First-principles data

crystal, space group, case, method, peak thermoelectric power factor per relaxation time at 300 K [×10¹⁰ W/(m K² s)], peak thermoelectric power factor per relaxation time at 600 K [×10¹⁰ W/(m K² s)], peak thermoelectric power factor per relaxation time at 900 K [×10¹⁰ W/(m K² s)]
F3InMg, C2/m, holes, r²SCAN+SOC, 19, 38, 48